HZO [Pc], La_{Hf}–Y_{Hf} center, polar orthorhombic phase, Hf and Zr in alternate (001) planes, charge -1, spin 1/2, about C1 symmetry, nucleus: O with 2 Hf at 2.05 to 2.14 Å and 1 Zr at 2.16 Å, 4.58 Å from the atom with the most spin by DD-PBE0 on HSE06 geometries (remark: this charge is never the stable one) => ¹⁷O isotropic hyperfine coupling constant -3.70 MHz, ¹⁷O dipolar hyperfine coupling T (A∥ = a_iso + 2T) -4.35 MHz, ¹⁷O quadrupolar coupling constant C_Q 1.53 MHz, integrated spin magnetization in the atom's Voronoi volume 0.025 electrons
A-type lanthana, F_{O}–Ge_{La} center, charge -1, spin 1/2, on the O site with 4 La at a mean 2.39 Å, about C1 symmetry, nucleus: O with 5 La at 2.39 to 2.85 Å, 3.44 Å from the atom with the most spin by DD-PBE0 on HSE06 geometries (remark: this charge is never the stable one) => ¹⁷O isotropic hyperfine coupling constant -9.02 MHz, ¹⁷O dipolar hyperfine coupling T (A∥ = a_iso + 2T) -2.25 MHz, ¹⁷O quadrupolar coupling constant C_Q 1.52 MHz, integrated spin magnetization in the atom's Voronoi volume 0.023 electrons
theta-aluminum oxide, F_{O}–F_{O} center, charge -1, spin 1/2, on the O site with 3 Al at a mean 1.83 Å and the O site with 3 Al at a mean 1.79 Å, about C1 symmetry, nucleus: O with 3 Al at 1.79 to 1.84 Å, 3.36 Å from the atom with the most spin by r²SCAN on HSE06 geometries (remark: in a test radical the isotropic part was over 25% off the all-electron value) => ¹⁷O isotropic hyperfine coupling constant -49.9 MHz, ¹⁷O dipolar hyperfine coupling T (A∥ = a_iso + 2T) -4.33 MHz
HfO2 [Pca21], N on O's site next to interstitial H, charge +1, spin 1/2, on the O site with 3 Hf at a mean 2.10 Å, about C1 symmetry, nucleus: O with 3 Hf at 2.08 to 2.18 Å, 1 H at 2.31 Å and 1 N at 2.37 Å, 2.37 Å from the atom with the most spin by PBEsol on HSE06 geometries (remark: this charge is never the stable one; the electron may be partly the host's own) => ¹⁷O isotropic hyperfine coupling constant -32.2 MHz, ¹⁷O dipolar hyperfine coupling T (A∥ = a_iso + 2T) -37.3 MHz, ¹⁷O quadrupolar coupling constant C_Q -2.49 MHz, integrated spin magnetization in the atom's Voronoi volume 0.238 electrons
rutile stannic oxide [P4_2/mnm], point defect Mo_{Sn}, charge 0, spin 1, about C2h symmetry, nucleus: O with 1 Mo at 2.03 Å and 2 Sn at 2.07 to 2.08 Å, 2.03 Å from the atom with the most spin, mean of 2 alike by r²SCAN on HSE06 geometries (remark: in a test radical the isotropic part was over 25% off the all-electron value) => ¹⁷O isotropic hyperfine coupling constant -1.03 MHz, ¹⁷O dipolar hyperfine coupling T (A∥ = a_iso + 2T) 0.96 MHz
alpha-quartz silicon dioxide [P3_221], Al_{Si}–S_{O} center, charge 0, spin 1/2, about C1 symmetry, nucleus: O with 2 Si at 1.62 Å, 3.11 Å from the atom with the most spin by r²SCAN on HSE06 geometries (remark: in a test radical the isotropic part was over 25% off the all-electron value) => ¹⁷O isotropic hyperfine coupling constant -12.8 MHz, ¹⁷O dipolar hyperfine coupling T (A∥ = a_iso + 2T) -3.88 MHz
zirconium orthosilicate [I4_1/amd], point defect Al_{Si}, charge +1, spin 1, about C2 symmetry, nucleus: O with 1 Si at 1.63 Å and 2 Zr at 2.14 to 2.28 Å, 2.81 Å from the atom with the most spin, mean of 2 alike by PBEsol on HSE06 geometries (remark: a lower, rearranged state exists; not a gapped ground state in this method) => ¹⁷O isotropic hyperfine coupling constant -0.95 MHz, ¹⁷O dipolar hyperfine coupling T (A∥ = a_iso + 2T) -2.38 MHz, ¹⁷O quadrupolar coupling constant C_Q -2.29 MHz, integrated spin magnetization in the atom's Voronoi volume 0.031 electrons
C-type yttria, N_{O}–N_{O} center, charge -1, spin 1/2, about C2 symmetry, nucleus: O with 4 Y at 2.25 to 2.32 Å, 2.99 Å from the atom with the most spin, mean of 2 alike by DD-PBE0 on HSE06 geometries (remark: this charge is never the stable one) => ¹⁷O isotropic hyperfine coupling constant -1.32 MHz, ¹⁷O dipolar hyperfine coupling T (A∥ = a_iso + 2T) -1.18 MHz, ¹⁷O quadrupolar coupling constant C_Q -0.85 MHz, integrated spin magnetization in the atom's Voronoi volume 0.006 electrons
monoclinic ZrO2 [P21/c], Si on Zr's site next to interstitial O, charge +1, spin 1/2, about C1 symmetry, nucleus: O with 3 Zr at 2.05 to 2.12 Å, 2.54 Å from the atom with the most spin by PBEsol on HSE06 geometries => ¹⁷O isotropic hyperfine coupling constant -2.14 MHz, ¹⁷O dipolar hyperfine coupling T (A∥ = a_iso + 2T) -4.29 MHz, ¹⁷O quadrupolar coupling constant C_Q 2.00 MHz, integrated spin magnetization in the atom's Voronoi volume 0.026 electrons
beta-gallium(III) oxide, Li_{Ga}–Li_{i} center, charge 0, spin 1/2, on the Ga site with 4 O at a mean 1.84 Å, about C1 symmetry, nucleus: O with 3 Ga at 1.85 to 1.99 Å, 2.5 Å from the atom with the most spin by HSE06 hybrid DFT (remark: a lower, rearranged state exists) => ¹⁷O isotropic hyperfine coupling constant -33.4 MHz, ¹⁷O dipolar hyperfine coupling T (A∥ = a_iso + 2T) -23.4 MHz, ¹⁷O quadrupolar coupling constant C_Q 3.38 MHz, asymmetry of the EFG tensor 0.08, integrated spin magnetization in the atom's Voronoi volume 0.133 electrons, site-projected net spin of s character (PAW sphere) 0.005 electrons
anatase (titania), point defect Co_{Ti}, charge +2, spin 3/2, about C1 symmetry, nucleus: O with 1 Co at 1.78 Å and 2 Ti at 2.20 to 2.38 Å, 1.78 Å from the atom with the most spin by DD-PBE0 on HSE06 geometries (remark: a lower, rearranged state exists) => ¹⁷O isotropic hyperfine coupling constant -17.2 MHz, ¹⁷O dipolar hyperfine coupling T (A∥ = a_iso + 2T) -36.3 MHz, ¹⁷O quadrupolar coupling constant C_Q -9.36 MHz, integrated spin magnetization in the atom's Voronoi volume 0.823 electrons
tetragonal STO, point defect Tc_{Ti}, charge +2, spin 1/2, about C1 symmetry, nucleus: O with 1 Ti at 1.96 Å, 1 Tc at 1.98 Å and 2 Sr at 2.73 to 2.75 Å, 1.98 Å from the atom with the most spin by r²SCAN on HSE06 geometries (remark: some of the distortion may be the host's own; in a test radical the isotropic part was over 25% off the all-electron value) => ¹⁷O isotropic hyperfine coupling constant -4.63 MHz, ¹⁷O dipolar hyperfine coupling T (A∥ = a_iso + 2T) -7.29 MHz